Computed values

formula & symmetry & method & result \\
\hline
Ce4N2Te3 & C2/m & r2SCAN+rVV10 & minimum cerium–nitrogen bond distance d_min 2.19 Å; minimum cerium–tellurium bond distance d_min 3.12 Å \\
Bi2ZnZrO6 & R3 & r²SCAN & minimum zirconium–oxygen bond distance d_min 2.03 Å; minimum zinc–oxygen bond distance d_min 2.04 Å; minimum bismuth–oxygen bond distance d_min 2.25 Å \\
Rb4AgU3S8 & No. 166 & r2SCAN+rVV10 & minimum uranium–sulfur bond distance d_min 2.74 Å; minimum silver–sulfur bond distance d_min 2.87 Å; minimum rubidium–sulfur bond distance d_min 3.24 Å \\
titanium digermanide (TiGe2) & No. 63 & r²SCAN & Ge–Ge nearest-neighbor distance 2.54 Å; minimum titanium–germanium bond distance d_min 2.67 Å \\
MgRh4Zn5 & C2/m & r²SCAN & minimum rhodium–zinc bond distance d_min 2.53 Å; minimum magnesium–zinc bond distance d_min 2.61 Å \\
fluorite neptunium(IV) oxide & - & r2SCAN+U & minimum neptunium–oxygen bond distance d_min 2.36 Å \\
La2MgIn & No. 123 & r²SCAN & minimum lanthanum–indium bond distance d_min 3.44 Å; minimum lanthanum–magnesium bond distance d_min 3.44 Å \\
Ga5O7(OH) & No. 186 & r²SCAN & minimum oxygen–hydrogen bond distance d_min 0.98 Å; minimum gallium–oxygen bond distance d_min 1.88 Å \\
AuS2Br & No. 20 & r2SCAN+rVV10 & S–S nearest-neighbor distance 1.94 Å; minimum gold–sulfur bond distance d_min 2.35 Å; minimum gold–bromine bond distance d_min 2.60 Å \\
HfGa & No. 63 & r²SCAN & Ga–Ga nearest-neighbor distance 2.50 Å; minimum hafnium–gallium bond distance d_min 2.77 Å \\
VCr2Fe & No. 216 & r²SCAN & Cr–Cr nearest-neighbor distance 2.56 Å; minimum chromium–iron bond distance d_min 2.56 Å; minimum vanadium–chromium bond distance d_min 2.56 Å \\
Ba3AlSi2 & No. 14 & r²SCAN & minimum aluminum–silicon bond distance d_min 2.42 Å; minimum barium–silicon bond distance d_min 3.23 Å \\
IrZn2 & P4/mmm & r²SCAN & minimum iridium–zinc bond distance d_min 2.54 Å \\
LiPb2SbTe4 & No. 10 & r2SCAN+rVV10 & minimum lithium–tellurium bond distance d_min 3.00 Å; minimum antimony–tellurium bond distance d_min 3.06 Å; minimum lead–tellurium bond distance d_min 3.19 Å \\
K2BiCu3F12 & No. 12 & r2SCAN+U & minimum copper–fluorine bond distance d_min 1.89 Å; minimum bismuth–fluorine bond distance d_min 2.35 Å; minimum potassium–fluorine bond distance d_min 2.63 Å \\
Ba3ScTa2O9 & P-3m1 & r²SCAN & minimum tantalum–oxygen bond distance d_min 1.98 Å; minimum scandium–oxygen bond distance d_min 2.12 Å; minimum barium–oxygen bond distance d_min 2.89 Å \\
CrFeB2 & Pmc21 & r²SCAN & B–B nearest-neighbor distance 1.79 Å; minimum chromium–boron bond distance d_min 2.16 Å; minimum iron–boron bond distance d_min 2.16 Å \\
ScVCo & Imma & r²SCAN & minimum vanadium–cobalt bond distance d_min 2.47 Å; minimum scandium–cobalt bond distance d_min 2.80 Å \\
Ag2CuSbTe4 & No. 121 & r2SCAN+rVV10 & minimum copper–tellurium bond distance d_min 2.56 Å; minimum silver–tellurium bond distance d_min 2.74 Å; minimum antimony–tellurium bond distance d_min 2.84 Å \\
SrIn2Si2O8 & P21/c & r²SCAN & minimum silicon–oxygen bond distance d_min 1.62 Å; minimum indium–oxygen bond distance d_min 2.04 Å; minimum strontium–oxygen bond distance d_min 2.50 Å \\
Mg2Ag3Ge & P63/mmc & r²SCAN & minimum silver–germanium bond distance d_min 2.67 Å; minimum magnesium–silver bond distance d_min 3.06 Å \\
NaMgBeF5 & No. 15 & r²SCAN & minimum beryllium–fluorine bond distance d_min 1.56 Å; minimum magnesium–fluorine bond distance d_min 1.90 Å; minimum sodium–fluorine bond distance d_min 2.17 Å \\
V3Cr8Al & No. 156 & r²SCAN & Cr–Cr nearest-neighbor distance 2.29 Å; minimum vanadium–chromium bond distance d_min 2.73 Å; minimum chromium–aluminum bond distance d_min 2.76 Å \\
La3Ni4Ga4 & No. 217 & r²SCAN & minimum nickel–gallium bond distance d_min 2.36 Å; minimum lanthanum–gallium bond distance d_min 3.07 Å \\
ZrIr6Al5 & No. 65 & r²SCAN & minimum iridium–aluminum bond distance d_min 2.58 Å; minimum zirconium–iridium bond distance d_min 2.72 Å \\
C16H18Cu3N2O18P4 & No. 2 & r2SCAN+rVV10 & minimum copper–oxygen bond distance d_min 1.90 Å \\
Sr3Pt8In & R3m & r²SCAN & Pt–Pt nearest-neighbor distance 2.70 Å; minimum strontium–platinum bond distance d_min 3.13 Å; minimum platinum–indium bond distance d_min 3.14 Å \\
Cs4PaU3S12 & No. 229 & r2SCAN+rVV10 & minimum uranium–sulfur bond distance d_min 2.61 Å; minimum protactinium–sulfur bond distance d_min 2.63 Å; minimum cesium–sulfur bond distance d_min 3.70 Å \\
Cu3ZnCo4O12 & No. 204 & r2SCAN+U & minimum copper–oxygen bond distance d_min 1.83 Å; minimum cobalt–oxygen bond distance d_min 1.88 Å; minimum zinc–oxygen bond distance d_min 2.48 Å \\
Ca4RhAu3 & No. 166 & r²SCAN & minimum calcium–gold bond distance d_min 2.98 Å; minimum calcium–rhodium bond distance d_min 3.00 Å \\
V12Rh3Pt & No. 47 & r²SCAN & V–V nearest-neighbor distance 2.36 Å; minimum vanadium–rhodium bond distance d_min 2.65 Å; minimum vanadium–platinum bond distance d_min 2.66 Å \\
Mg3CoO4 & No. 65 & r2SCAN+U & minimum magnesium–oxygen bond distance d_min 2.09 Å; minimum cobalt–oxygen bond distance d_min 2.13 Å \\